Relaxed structures from a DFT study of interstitial O near the interface of amorphous HfO2 on amorphous InGaZnO4

They can include metastable forms and reference structures, such as a clean host or a free molecule. Learned potentials proposed many of the starting structures, and made any amorphous part.

A periodic cell (Ga40Hf80In40O321Zn40), relaxed in HSE06:
521
Lattice="11 11 0 -11 11 0 0 0 26.3517" pbc="T T T"
O -4.937 8.419 0.114
O 6.061 8.421 0.1
O -3.11 12.085 0.058
O 7.908 12.072 0.054
In -9.28 9.322 0.248
In 1.718 9.325 0.244
O 4.372 5.733 0.427
O 4.373 16.733 0.431
O -5.804 11.092 0.474
O 5.181 11.102 0.478
Ga 0.867 4.332 0.708
O -7.561 8.29 0.661
O 3.434 8.287 0.661
Ga 0.864 15.339 0.716
In -1.416 2.116 0.91
O -0.606 5.607 0.876
In -1.441 13.146 0.905
O -0.606 16.619 0.891
Zn -5.757 13.032 1
Zn 5.224 13.038 1.011
O 0.194 7.975 1.122
O 0.189 18.983 1.126
O -3.328 9.805 1.514
O 7.672 9.789 1.505
Zn -4.03 7.468 1.58
Zn 6.981 7.508 1.591
O -3.811 5.407 1.685
O -3.808 16.434 1.68
In -6.146 9.571 1.813
In 4.836 9.573 1.807
In -1.299 9.529 1.866
O -10.247 10.297 1.864
O 0.735 10.3 1.854
In -9.103 12.037 1.913
In 1.877 12.044 1.914
In -1.293 20.54 1.882
O 0.764 2.835 1.978
O 1.848 5.369 1.967
Zn 7.273 11.601 2.048
O 0.754 13.846 1.988
O 1.846 16.373 1.974
Zn -3.721 11.609 2.076
Ga -1.995 5.504 2.214
In 3.637 6.614 2.193
O -7.347 13.154 2.196
O 3.637 13.157 2.207
Ga -1.996 16.525 2.23
In 3.636 17.612 2.191
O -2.225 7.444 2.308
O -2.221 18.456 2.33
O -4.399 13.425 2.391
O 6.607 13.416 2.381
Ga 0.649 6.761 2.455
Ga 0.65 17.771 2.461
O -1.757 3.659 2.626
O -1.766 14.685 2.638
O -1.754 11.91 2.682
O 9.264 11.863 2.66
O -5.645 7.75 2.772
O 5.354 7.758 2.771
O 3.197 10.447 2.815
O -7.781 10.451 2.818
Zn 2.956 3.785 2.883
Zn 2.951 14.788 2.904
Zn -4.802 15.23 2.896
Zn 6.198 15.214 2.935
O 1.978 7.829 3.105
O 1.989 18.83 3.105
O -5.134 10.845 3.404
O 5.854 10.842 3.38
O 4.507 4.899 3.452
O 4.501 15.905 3.469
O -0.538 5.922 3.622
Ga -9.347 9.621 3.57
Ga 1.624 9.62 3.56
O -0.53 16.938 3.639
Zn -6.746 11.942 3.707
Zn 4.238 11.929 3.703
In 0.107 3.843 3.782
Zn 8.157 13.449 3.84
In 0.099 14.855 3.793
O -0.714 9.298 3.924
Zn -2.845 13.473 3.855
O -0.704 20.291 3.937
O -9.775 11.614 4.098
O 1.207 11.616 4.093
O -3.344 5.992 4.535
In -1.896 7.598 4.513
In -1.884 18.598 4.54
O 1.996 4.019 4.567
In -0.817 11.375 4.599
In 10.2 11.363 4.6
O 1.987 15.028 4.584
O -3.337 16.992 4.552
In -5.211 7.188 4.737
In 5.794 7.191 4.737
Ga 6.841 10.383 4.833
O 3.682 6.846 4.926
Ga -4.162 10.381 4.866
O -3.724 8.648 4.986
O 7.282 8.653 4.977
O 6.776 14.289 5.022
O 3.684 17.861 4.953
O -4.206 14.278 5.068
O -0.789 2.637 5.185
O 8.176 11.676 5.221
O -0.798 13.659 5.205
O -2.825 11.663 5.262
O 2.048 9.441 5.41
O -8.916 9.452 5.417
O -7.243 12.704 5.399
O 3.738 12.699 5.39
In 3.637 4.848 5.524
In 3.622 15.864 5.546
Ga -3.747 4.822 5.898
Ga -3.741 15.828 5.921
Ga -7.994 8.044 6.135
Ga 2.991 8.03 6.098
In -8.972 11.62 6.083
In 2.007 11.626 6.077
Zn -5.557 13.162 6.084
Zn 5.427 13.168 6.056
O -5.365 5.628 6.305
O 5.628 5.629 6.301
O -5.024 11.087 6.35
O 5.968 11.098 6.302
O -1.094 7.498 6.456
O -0.047 10.743 6.498
O -1.101 18.5 6.495
O -0.031 21.726 6.501
O -6.253 8.491 6.74
O 4.735 8.489 6.696
Zn 0.371 8.792 6.757
Zn 0.372 19.783 6.797
Ga -0.364 3.047 6.933
Ga -0.375 14.066 6.954
Ga -3.267 11.98 7.109
Ga 7.732 11.987 7.07
O 0.062 4.763 7.414
O -2.681 4.9 7.403
O 1.812 7.43 7.35
Ga 4.859 10.161 7.443
O -2.683 15.902 7.436
O 1.815 18.444 7.377
O 3.293 4.51 7.537
Ga -6.136 10.158 7.494
O 0.046 15.775 7.468
O 1 1.92 7.582
Ga -1.245 6.092 7.583
O 0.991 12.926 7.591
O 3.284 15.527 7.558
Ga -1.261 17.112 7.648
Zn -5.451 6.976 7.726
Zn 5.519 6.987 7.718
O -7.88 10.718 7.708
O 3.115 10.713 7.682
O -4.53 13.244 7.737
O 6.477 13.257 7.685
O -1.807 2.172 7.757
O -1.808 13.176 7.786
O 8.443 10.596 8.038
Zn 1.739 5.613 8.054
O -2.555 10.603 8.103
Zn 1.729 16.621 8.087
In -0.609 11.384 8.437
In 10.376 11.377 8.422
O -3.831 7.308 8.704
O 7.157 7.301 8.662
O 0.573 9.516 8.832
In -3.201 3.459 8.926
O 0.566 20.536 8.877
O 5.736 10.417 9.004
In -3.188 14.461 8.962
O -5.271 10.428 9.066
Zn 2.039 13.25 9.142
Zn 2.005 2.254 9.159
Ga 4.198 4.533 9.22
In 7.525 9.208 9.225
Ga 2.352 9.991 9.232
O 4.501 6.428 9.259
O -0.777 6.662 9.33
In -3.459 9.209 9.291
Ga -8.654 10.007 9.259
Ga 4.195 15.53 9.255
O 4.503 17.436 9.254
Zn 5.501 12.38 9.446
O -0.754 17.698 9.385
Zn -5.504 12.414 9.476
O 3.94 13.675 9.516
O -7.091 13.702 9.562
O -7.388 8.91 9.99
O 3.607 8.889 9.973
O -4.91 15.461 9.976
O 6.107 15.498 9.99
O 2.365 5.411 10.057
Ga -0.117 8.315 10.072
O 2.39 16.39 10.084
Ga -0.154 19.376 10.148
O -8.851 11.486 10.28
O 2.138 11.46 10.259
O -3.821 12.966 10.323
O 7.157 12.976 10.279
O -0.903 0.915 10.375
O -0.908 11.91 10.399
In 6.319 6.546 10.524
In -4.685 6.606 10.548
Ga 3.138 7.129 10.537
Ga 3.158 18.128 10.507
O -2.008 3.957 10.631
O -1.736 9.017 10.611
O -1.79 20.12 10.615
O -2.014 15.001 10.672
Ga -1.41 5.684 10.785
O 1.291 2.768 10.92
O 1.379 13.747 10.934
Ga -1.382 16.727 10.863
O 6.391 8.753 11.04
O 1.373 7.884 11.079
O -4.55 8.796 11.1
Ga 4.838 9.831 11.112
Ga -6.12 9.862 11.086
O 1.396 18.851 11.056
O 4.995 11.643 11.279
O -5.998 11.688 11.317
In -2.663 11.667 11.381
In 8.352 11.74 11.374
O -2.835 17.574 11.51
Ga 1.638 4.437 11.553
O -2.848 6.446 11.611
Zn -10.37 11.605 11.556
Zn 0.65 11.619 11.555
In -7.652 12.876 11.579
In 3.379 12.854 11.557
Ga 1.718 15.401 11.612
Zn -4.254 14.341 11.736
Zn 6.813 14.418 11.688
O -0.017 5.252 11.902
O -6.457 6.743 11.866
O 4.514 6.694 11.874
O 0.019 16.205 11.966
O 3.538 14.939 12.059
O 3.343 3.941 12.182
In 8.14 8.534 12.409
In -1.102 3.244 12.522
In -1.198 14.24 12.515
O 0.435 20.911 12.522
In -2.423 8.442 12.552
O 0.317 9.962 12.581
O 4.083 9.363 12.747
O -6.842 9.4 12.753
Ga 4.401 5.185 12.91
O 7.77 10.594 12.935
O -3.063 13.151 12.923
O 7.955 13.242 12.882
Ga 4.447 16.234 12.893
Ga 1.275 19.336 12.921
Ga 1.049 8.322 12.967
O -2.876 10.503 13.023
O -0.275 1.475 13.181
O -0.198 12.585 13.195
O -4.979 15.349 13.172
O 6.176 15.554 13.168
O -8.354 12.046 13.335
O 2.674 12.026 13.322
O -0.626 7.5 13.367
Zn -5.51 8.257 13.435
O -0.417 18.431 13.36
O 1.992 6.685 13.472
Zn 5.291 8.138 13.488
O 2.092 17.668 13.462
O 1.004 3.865 13.611
O 1.343 14.887 13.6
Zn -3.271 5.819 13.744
O -3.804 7.652 13.827
O 7.015 7.664 13.868
Zn -0.742 10.734 13.939
O -1.652 4.639 14
Zn 10.324 10.459 13.975
O -1.338 19.313 14.023
Hf 0.2 5.733 14.137
Zn -7.695 10.361 14.149
Zn 3.237 10.312 14.16
O -1.368 15.453 14.153
Hf 0.345 16.589 14.192
Hf 1.356 2.073 14.458
Hf 1.457 13.085 14.477
Hf 7.376 11.974 14.563
O 4.3 5.559 14.749
Hf -3.584 11.998 14.655
O 4.252 16.5 14.73
O 1.823 8.829 14.777
O 1.891 19.836 14.756
O -5.301 13.31 15.122
O 5.628 13.258 15.05
Zn -2.68 18.127 15.179
Hf 2.964 7.117 15.3
O -6.278 8.223 15.303
O 8.923 10.895 15.289
Hf -5.173 15.329 15.304
Hf 3.029 18.133 15.299
O 4.636 8.271 15.378
O -2.046 10.907 15.399
Hf 5.67 15.227 15.4
O -10.381 11.263 15.5
O 0.655 11.283 15.513
O -3.676 5.221 15.716
O -4.935 10.841 15.697
O 6.061 10.85 15.725
O 8.392 13.364 15.704
O 1.63 5.643 15.834
O -2.563 13.382 15.753
O -8.2 13.586 15.841
O -3.566 16.369 15.816
O -0.812 6.01 15.923
O 2.891 13.617 15.865
O 1.64 16.645 15.865
O -0.855 17.129 15.906
O 0.047 2.74 15.957
O 0.149 13.755 15.981
O -7.656 10.761 16.052
O 3.311 10.766 16.055
Hf -1.83 4.256 16.195
Hf -1.751 15.239 16.222
Hf -1.069 1.125 16.53
Hf -6.49 12.318 16.502
Hf 4.523 12.261 16.524
Hf -0.985 12.138 16.585
O 7.678 8.207 16.727
Hf -9.656 9.744 16.707
Hf 1.317 9.726 16.723
Hf -5.155 9.051 16.765
Hf 5.865 9.053 16.753
O -3.477 8.076 16.926
O -0.189 8.251 17.147
O 2.418 18.846 17.149
O 2.417 7.833 17.174
O -0.157 19.284 17.168
O -5.546 15.255 17.297
O 5.37 15.255 17.334
Hf 0.585 6.394 17.45
Hf 1.737 3.333 17.475
Hf 1.78 14.35 17.489
Hf 0.624 17.44 17.492
O -0.126 4.334 17.639
O -0.107 15.374 17.619
O -0.505 10.596 17.83
O 10.454 10.611 17.823
O -5.904 7.395 17.877
O 5.24 7.386 17.882
O -2.692 4.609 17.968
O -5.179 12.441 18.031
O 5.848 12.461 18.049
O -2.654 15.53 18.012
Hf -4.251 6.096 18.138
Hf -1.954 8.752 18.14
O -7.541 13.288 18.243
Hf -4.262 16.963 18.165
Hf -1.915 19.78 18.168
O -1.671 1.989 18.278
O -8.733 10.263 18.349
O -1.63 12.967 18.31
O 3.472 13.268 18.272
O 2.264 10.26 18.361
O -5.878 9.887 18.531
O 5.113 9.903 18.49
O 2.093 5.133 18.551
O -3.026 10.409 18.567
O 7.961 10.398 18.575
O 2.11 16.148 18.566
O 1.029 1.991 18.704
O 1.04 13.018 18.707
Hf -7.439 8.49 19.015
Hf 3.56 8.497 19.02
Hf -5.797 14.18 19.134
O -2.864 18.164 19.099
O -2.875 7.178 19.188
Hf 5.22 14.205 19.155
Hf -1.171 3.785 19.299
O -0.409 6.118 19.324
Hf -1.139 14.768 19.313
O -0.395 17.105 19.326
Hf 9.671 11.46 19.63
O -5.156 5.278 19.686
O 1.676 7.77 19.701
Hf -4.688 11.238 19.748
Hf 6.316 11.252 19.75
Hf -1.324 11.408 19.654
Hf -8.451 11.838 19.684
Hf 2.566 11.841 19.686
O -5.139 16.197 19.715
O 1.666 18.754 19.671
O -1.02 8.941 19.979
O -1.015 19.873 20.001
O -4.176 13.46 20.157
O 6.842 13.494 20.174
Hf 1.385 5.765 20.373
O -6.461 12.259 20.36
O 4.562 12.266 20.376
Hf 1.394 16.756 20.398
O -2.364 4.778 20.538
O 4.275 7.549 20.63
O -8.013 9.906 20.613
O 3.034 9.904 20.604
O -10.497 11.148 20.6
O 0.531 11.156 20.615
O -2.335 15.766 20.56
O -1.3 2.214 20.745
O 0.42 4.041 20.736
O -6.732 7.582 20.652
O 0.446 15.028 20.747
O -1.287 13.189 20.76
O -6.841 14.809 20.791
O 4.175 14.823 20.798
Hf -1.744 6.688 20.91
O -2.89 11.162 20.927
O 8.12 11.173 20.919
Hf -1.738 17.703 20.886
Hf 0.798 9.11 21.036
Hf 0.809 20.109 21.037
O -5.013 9.918 21.44
O 5.994 9.918 21.429
O -8.739 12.977 21.396
O 2.285 12.98 21.398
Hf 4.662 5.692 21.611
Hf 4.68 16.711 21.596
Hf -3.465 3.546 21.736
O 0.165 7.027 21.746
Hf -3.493 14.534 21.708
O 0.174 18.013 21.744
O -3.108 18.825 21.825
Hf 0.376 2.248 21.875
O -3.087 7.826 21.865
Hf 0.394 13.226 21.874
O 2.545 5.922 21.99
O 2.561 16.932 21.999
O -4.483 5.209 22.285
Hf -6.811 9.219 22.252
Hf 4.196 9.223 22.254
Hf -6.882 13.319 22.318
Hf 4.134 13.326 22.327
O -4.485 16.204 22.283
Hf -3.097 9.775 22.397
Hf 7.913 9.77 22.376
O 2.089 8.684 22.594
O -0.932 9.552 22.579
O 2.081 19.683 22.602
O -0.927 20.537 22.574
O -6.961 11.216 22.84
O 4.052 11.218 22.846
O -2.047 5.637 22.856
O -4.848 13.42 22.872
O 6.173 13.428 22.886
O -2.033 16.685 22.863
O -5.907 7.385 23.084
O 5.085 7.386 23.08
O -2.265 2.884 23.227
O 4.147 4.278 23.214
O -2.306 13.915 23.224
O 4.155 15.279 23.215
O 0.595 0.819 23.449
Hf 1.538 6.963 23.447
O 0.412 3.394 23.527
O 0.607 11.814 23.458
O 0.393 14.383 23.525
Hf -3.746 17.73 23.546
Hf 1.536 17.962 23.457
Hf -3.75 6.728 23.563
O -2.488 11.122 24.016
O 8.516 11.114 24.006
O -3.751 8.771 24.115
O 7.261 8.767 24.095
Hf -1.31 4.422 24.331
O -7.748 13.1 24.293
O 3.255 13.105 24.297
Hf -1.315 15.426 24.32
Hf -0.603 10.418 24.374
Hf 10.402 10.409 24.368
O -7.024 9.265 24.495
O 3.974 9.268 24.499
O 0.101 6.022 24.589
O -4.879 11.324 24.581
O 6.125 11.319 24.588
Hf -3.688 13.007 24.566
Hf 7.338 12.987 24.561
O 0.101 17.019 24.598
O 2.961 6.345 24.693
O 2.961 17.347 24.7
O -5.105 5.856 24.892
O 0.624 8.634 24.891
Hf -6.873 11.235 24.869
Hf 4.127 11.24 24.876
O -5.107 16.857 24.879
O 0.627 19.628 24.894
Hf 1.202 2.057 24.997
Hf 1.195 13.065 25.004
Hf 3.995 4.365 25.18
O -2.499 6.37 25.248
Hf 3.989 15.364 25.178
Hf -6.412 7.43 25.318
Hf 4.585 7.43 25.312
O -2.51 17.364 25.259
O -2.791 3.63 25.542
O -2.778 14.629 25.56
O -5.446 14.087 25.739
Hf -3.717 10.039 25.787
Hf 7.292 10.025 25.775
O 5.543 14.093 25.757
O -0.189 0.789 25.92
O -0.277 3.327 25.929
Hf -0.838 7.278 25.851
O -1.691 9.25 25.886
O -0.203 11.809 25.923
O -0.277 14.346 25.931
Hf -0.842 18.275 25.857
O -1.691 20.245 25.875
O 2.249 3.693 25.993
O 2.245 14.695 25.998
O -8.614 11.372 26.12
O 2.377 11.375 26.121
Zn -4.18 4.796 26.245
Zn -4.14 15.843 26.228
